Calculated properties

## IrZnGa [P-62m]
r2SCAN-L results
remark: doubtful: it includes the strain energy of another functional's geometry
E_form: -0.31 eV atom⁻¹